Simulation summary

According to BEEF-vdW, C<sub>5</sub>H<sub>3</sub>At<sub>2</sub>N [Fmm2] has a m<sub>h</sub>* (harmonic average over directions) of 1.400 m_0.
According to r²SCAN, Na2UO4 [I4/mmm] has a m<sub>h</sub>* (harmonic average over directions) of 3.869 m_0.
At the mBJ level, AlSr<sub>2</sub>NbO<sub>6</sub> [P4/mmm] shows a m<sub>h</sub>* (harmonic average over directions) of 1.458 m_0.
At the GGA-PBEsol level, W3CrO12 [Cm] (at 20 GPa) (remark: doubtful) shows a m<sub>h</sub>* (harmonic average over directions) of 1.554 m_0.
According to r²SCAN, CaTiIrGa [F-43m] (remark: doubtful) has a m<sub>h</sub>* (harmonic average over directions) of 0.938 m_0.
According to r²SCAN, Lu<sub>2</sub>HfN<sub>2</sub>S<sub>2</sub> [I4/mmm] has a m<sub>h</sub>* (harmonic average over directions) of 0.365 m_0.
According to r²SCAN, InSc<sub>3</sub>N<sub>4</sub> [Imm2] (using the GaSc<sub>3</sub>N<sub>4</sub> cell parameters) has a m<sub>h</sub>* (harmonic average over directions) of 0.557 m_0, a Hill-averaged shear modulus G<sub>H</sub> of 58.11 GPa, an E<sub>VRH</sub> of 159.9 GPa, a polycrystalline Poisson's ratio ν (Hill average) of 0.376 and a longitudinal wave speed c<sub>L</sub> in a polycrystal of 7.710 km/s.
According to GGA-PBEsol, BeCd<sub>5</sub>Te<sub>6</sub> [P3m1] ((11-20)-plane biaxial strain: -1.2%) has a m<sub>h</sub>* (harmonic average over directions) of 0.221 m_0, a strain energy per atom of 2.096 meV/atom and a half-trace of the in-plane stress tensor (compression negative) of -0.812 GPa.
According to DFT-LDA, Nb<sub>2</sub>Rh<sub>2</sub>TlSb [I-42d] has a m<sub>h</sub>* (harmonic average over directions) of 0.236 m_0.
According to HLE17, Zn<sub>3</sub>SeTe<sub>2</sub> [C222] ((001)-plane biaxial strain: +1.5%) has a m<sub>h</sub>* (harmonic average over directions) of 0.311 m_0.
At the GGA-PBEsol level, TiZrO<sub>4</sub> [C2/m] (+3% axial strain along [001] at fixed cross-section) shows a m<sub>h</sub>* (harmonic average over directions) of 2.260 m_0, a median of the optical transition energies of 6.483 eV, a strain energy per atom of 9.382 meV/atom and an axial stress under uniaxial loading (tensile positive) of 7.553 GPa.
At the BLYP level, GaSiO3 [P-31m] (+1.5% shear strain between [1-100] and [0001]) shows a m<sub>h</sub>* (harmonic average over directions) of 0.534 m_0, a strain energy per atom of 0.332 meV/atom and a shearing stress (τ) of 0.556 GPa.
According to r2SCAN+rVV10, C4H12F4O2S2Ge2 [P-1] (at 4.5 GPa) has a m<sub>h</sub>* (harmonic average over directions) of 1.674 m_0.
According to vdW-DF-C09, MgHgZnTe<sub>3</sub> [Imm2] (applied [010]–[001] shear of +3.6%) has a m<sub>h</sub>* (harmonic average over directions) of 0.197 m_0.
At the DFT-LDA level, SrPbSn<sub>2</sub>O<sub>6</sub> [I-42m] ((100)-plane biaxial strain: +1.5%) shows a m<sub>h</sub>* (harmonic average over directions) of 1.317 m_0.
At the GGA-PBEsol level, CdHgZn<sub>2</sub>S<sub>4</sub> [Ama2] shows a m<sub>h</sub>* (harmonic average over directions) of 0.272 m_0 and a ΔE relative to the I-4 configuration of 15.81 meV/atom.
At the GGA-PBEsol level, K<sub>4</sub>Na<sub>2</sub>SbBi [P-6m2] (remark: doubtful: the gap is so narrow that the bands may be inverted) shows a m<sub>h</sub>* (harmonic average over directions) of 0.330 m_0.
According to r²SCAN, Sr<sub>2</sub>OTe [P4/nmm] (4 GPa) has a m<sub>h</sub>* (harmonic average over directions) of 0.664 m_0 and a median of the optical transition energies of 6.194 eV.
At the r2SCAN+D3(BJ)-ATM level, SrCaV2O7 [C2] shows a m<sub>h</sub>* (harmonic average over directions) of 3.136 m_0.
At the rev-vdW-DF2 level, SO<sub>2</sub> [Cc] shows a m<sub>h</sub>* (harmonic average over directions) of 4.621 m_0.
At the LAK level, BaAl<sub>2</sub>Zr<sub>2</sub>O<sub>8</sub> [P-3] shows a m<sub>h</sub>* (harmonic average over directions) of 4.585 m_0.
At the PBEsol+D3 level, Rb2SrF2I2 [I4/mmm] shows a m<sub>h</sub>* (harmonic average over directions) of 0.970 m_0, a Hill-averaged shear modulus G<sub>H</sub> of 14.72 GPa, an E<sub>VRH</sub> of 36.89 GPa, a C<sub>11</sub> of 58.97 GPa and a C<sub>12</sub> of 23.69 GPa.
At the revTPSS level, K2NiF4-type Ca2GeO4 [I4/mmm] (-1.5% biaxial strain in the (001) plane) shows a m<sub>h</sub>* (harmonic average over directions) of 1.243 m_0, a strain energy per atom of 5.698 meV/atom and a half-trace of the in-plane stress tensor (compression negative) of -4.180 GPa.
At the HISS level, C<sub>4</sub>H<sub>6</sub>N<sub>4</sub>O<sub>3</sub>Se<sub>2</sub> [P-1] ((100)-plane biaxial strain: -0.8%) (remark: doubtful) shows a m<sub>h</sub>* (harmonic average over directions) of 5.326 m_0.
According to DFT-LDA, InGaZnO<sub>4</sub> [R3m] has a m<sub>h</sub>* (harmonic average over directions) of 1.006 m_0.
At the r2SCAN+D3(BJ) level, C<sub>13</sub>H<sub>10</sub>N<sub>4</sub>O<sub>5</sub> [C2] (1 GPa) (remark: doubtful) shows a m<sub>h</sub>* (harmonic average over directions) of 2.954 m_0.
At the AM05 level, MgAlInSiO<sub>6</sub> [R3] shows a m<sub>h</sub>* (harmonic average over directions) of 2.051 m_0.
At the BEEF-vdW level, Y<sub>4</sub>Hf<sub>3</sub>Zr<sub>3</sub>O<sub>18</sub> [Cm] (5 GPa) shows a m<sub>h</sub>* (harmonic average over directions) of 1.374 m_0.
According to r²SCAN, Ba<sub>2</sub>ScAl<sub>3</sub>O<sub>8</sub> [P3] (remark: doubtful) has a m<sub>h</sub>* (harmonic average over directions) of 3.997 m_0.
At the vdW-DF3-opt2 level, Si8H19AlCl2N2 [P2_1, monoclinic] shows a m<sub>h</sub>* (harmonic average over directions) of 2.596 m_0.
According to HLE17, CsAlS<sub>2</sub> [C2/c] has a m<sub>h</sub>* (harmonic average over directions) of 2.583 m_0.
According to TASK, ZrSn<sub>2</sub>S<sub>4</sub>Se<sub>2</sub> [Cm] (+2.4% axial strain along [010] at fixed cross-section) (remark: doubtful) has a m<sub>h</sub>* (harmonic average over directions) of 0.535 m_0.